Measurements on unstrained WO3 (P21/c) find an electron mass of 0.9 m_e (298 K, approximate value). When tetragonal WO<sub>3</sub> (P4/ncc) (+0.75% uniaxial strain along [001]) is calculated with WC, the effective mass of electrons is 0.25 m_0. We ran SCAN on CaZrPb2O6 (F-43m) and found that its effective mass of electrons is 0.35 m_0. We ran optB88-vdW on triclinic C<sub>18</sub>H<sub>12</sub>As<sub>4</sub> (P-1) (remark: doubtful: the cells may differ in a second way, such as a distortion that only some of them made, so their differences needn't come from the stated change) and found that its effective mass of electrons is 0.74 m_0. We ran r2SCAN+rVV10 on Be2Mg3Se2Te3 (R3m) (+1% biaxial strain in the (0001) plane) and found that its effective mass of electrons is 0.25 m_0. When tetragonal TiSiC<sub>2</sub> (P-4m2) is calculated with r2SCAN, the effective mass of electrons is 0.52 m_0. When CIN (R3m) (at 1 GPa) is calculated with HSE06+D3, the effective mass of electrons is 0.82 m_0. We ran HSE06 on tetragonal GeSe<sub>2</sub> (I-42d) (at 8 GPa) and found that its effective mass of electrons is 0.34 m_0. We ran HSE06 on trigonal ordered Cs<sub>0.5</sub>K<sub>0.5</sub>Te<sub>0.5</sub>Se<sub>0.5</sub> (P3m1) (on the lattice of CsRbTeSe) and found that its effective mass of electrons is 0.34 m_0. When tetragonal Sr<sub>2</sub>PdH<sub>4</sub> (I4/mmm) is calculated with SOGGA11, the effective mass of electrons is 0.37 m_0. We ran rVV10 on triclinic C<sub>14</sub>H<sub>14</sub>N<sub>4</sub>O<sub>6</sub> (P-1) (at 2 GPa) and found that its effective mass of electrons is 3.33 m_0. We ran mBJ on tetragonal GeTe<sub>2</sub> (P4<sub>1</sub>2<sub>1</sub>2) and found that its effective mass of electrons is 0.71 m_0. When La2Zr2O7 (Fd-3m) (+2.4% biaxial strain in the (111) plane, other dimensions held) is calculated with HSE06, the effective mass of electrons is 0.80 m_0. We ran MVS on monoclinic ordered Sn<sub>1.5</sub>SiGe<sub>0.5</sub>N<sub>4</sub> (Cm) (at 5 GPa) and found that its effective mass of electrons is 0.32 m_0. When hexagonal LaYO<sub>3</sub> (P-6m2) (-0.8% biaxial strain in the (0001) plane) is calculated with HSE06, the effective mass of electrons is 0.52 m_0. When monoclinic ThZrTiO<sub>6</sub> (Cm) (+1.6% uniaxial strain along [100], other dimensions held) is calculated with r2SCAN+rVV10 (remark: doubtful), the effective mass of electrons is 3.89 m_0. We ran mBEEF on monoclinic SO<sub>3</sub> (P2<sub>1</sub>/c) (+6.75% shear strain between [001] and [010]) and found that its effective mass of electrons is 0.83 m_0. When Ge2H6O2S (Cmcm) is calculated with rVV10, the effective mass of electrons is 0.78 m_0. When cubic Cs<sub>2</sub>SiH<sub>6</sub> (Fm-3m) (+2% uniaxial strain along [001], other dimensions held) is calculated with HSE06, the effective mass of electrons is 0.43 m_0. We ran LDA on trigonal Mg<sub>2</sub>BeCd<sub>3</sub>S<sub>6</sub> (P3m1) and found that its effective mass of electrons is 0.20 m_0. When γ-MgH<sub>2</sub> (Pbcn) (+0.8% uniaxial strain along [010]) is calculated with r2SCAN+D4, the effective mass of electrons is 0.53 m_0. We ran r2SCAN+rVV10 on monoclinic Pb<sub>2</sub>ZnO<sub>2</sub>Cl<sub>2</sub> (C2/m) (on the lattice of Sn2ZnO2Cl2) and found that its effective mass of electrons is 0.43 m_0. We ran HSE06 on orthorhombic Na<sub>2</sub>AgAuTe<sub>2</sub> (Ama2) and found that its effective mass of electrons is 0.05 m_0. When triclinic C<sub>14</sub>H<sub>10</sub>N<sub>4</sub>O<sub>4</sub> (P-1) is calculated with HSE06+D3 (remark: doubtful), the effective mass of electrons is 4.80 m_0. We ran r2SCAN+rVV10 on orthorhombic In<sub>2</sub>Al<sub>2</sub>B<sub>3</sub>N<sub>7</sub> (Imm2) and found that its effective mass of electrons is 0.33 m_0. We ran PBEsol on Ba5Se4Te (I4/m) (remark: doubtful) and found that its effective mass of electrons is 0.35 m_0. When GaBP2 (P-4m2) is calculated with PBEsol (remark: doubtful: the gap is so narrow that the bands may be inverted), the effective mass of electrons is 0.25 m_0. We ran HSE06 on orthorhombic MgScNO (Pbcm) (at 6 GPa) and found that its effective mass of electrons is 0.62 m_0. We ran LAK on monoclinic SrPb<sub>2</sub>SnTe<sub>3</sub>S (Pm) (-2% uniaxial strain along [100]) and found that its effective mass of electrons is 0.31 m_0. When monoclinic ordered In<sub>0.4</sub>Ga<sub>0.6</sub>P (Cm) is calculated with PBEsol, the effective mass of electrons is 0.08 m_0. We ran vdW-DF on monoclinic AsS<sub>2</sub> (C2/m) and found that its effective mass of electrons is 0.56 m_0. We ran SG4 on monoclinic C<sub>3</sub>H<sub>9</sub>ClSi (P2<sub>1</sub>/m) (+3% biaxial strain in the (100) plane, other dimensions held) and found that its effective mass of electrons is 0.57 m_0. When ZnS (hexagonal (C6v)) is measured, the electron mass is 0.28 m_e (single crystal). When 4H-ZnS is calculated with vdW-DF-C09, the effective mass of electrons is 0.17 m_0.